Calculated properties

PBEsol run on Sn₂ZnPbSe₄ (C2/m) finished: ΔEf = -0.43 eV/atom
r2SCAN run on GaZnHf₂ (Amm2) finished: ΔEf = -0.40 eV/atom
HSE06 run on NaBaOH (P4/nmm) (remark: doubtful: it includes the strain energy of another functional's geometry) finished: ΔEf = -1.36 eV/atom
BEEF-vdW run on La₂Ag₂SiZn (P3m1) finished: ΔEf = -0.39 eV/atom
r2SCAN+D3(BJ) run on Zn₂CdMg₂Te₅ (Imm2) finished: ΔEf = -0.71 eV/atom
PBEsol run on GaCuPt₂ (Pmmm) finished: ΔEf = -0.46 eV/atom
r2SCAN run on HgPbS2 (P-4m2) finished: ΔEf = -0.30 eV/atom
LDA run on CuMoTiHf (P4mm) (remark: doubtful: it includes the strain energy of another functional's geometry) finished: ΔEf = -0.12 eV/atom
r2SCAN+rVV10 run on SnSr₄Si₂GeO₁₂ (P1) finished: ΔEf = -2.84 eV/atom
LDA run on GaAl₂InBAs₅ (Cm) finished: ΔEf = -0.19 eV/atom
HSE06 run on Zr2TiPd2In3 (Amm2) (remark: doubtful: the cell isn't fully relaxed) finished: ΔEf = -0.57 eV/atom
LDA run on KInO2 (P-3m1) finished: ΔEf = -1.92 eV/atom
r2SCAN+D3(BJ) run on LaNa₂CsI₆ (R3) (remark: doubtful: it includes the strain energy of another functional's geometry) finished: ΔEf = -1.85 eV/atom
HSE06 run on K2YBiSe2S2 (P2/m) finished: ΔEf = -1.44 eV/atom
SevenNet-l3i5 (machine-learned potential) run on LaEu₄Ba (P4/mmm) finished: ΔEf = 0.03 eV/atom
HSE06 run on CuHgAs (P63mc) (remark: doubtful: it relaxed to a cell whose proportions differ from the given one's by over 8%) finished: ΔEf = 0.08 eV/atom